With DFT-HSE06, we obtain for a hafnium atom occupying an aluminum lattice site (Hf_Al) in GaAl3P4 in P-43m, no. 215 (ordered phase of the alloy) (remark: a further charge may be stable; this method missed its lab check) a most positive stable charge state of 1 e and a q_min (lowest stable charge state) of 0.00 e.